{"compound": "Sn4Se5S3", "space_group": "No. 8", "system": "+4.5% uniaxial strain along [001], other dimensions held", "method": "HSE06@PBE", "theoretical lowest direct band-gap energy E_dir [eV]": 1.479}
{"compound": "HZO (HfZrO4)", "space_group": "No. 7", "system": "at 7.5 GPa", "method": "DFT-PBEsol", "theoretical lowest direct band-gap energy E_dir [eV]": 4.180}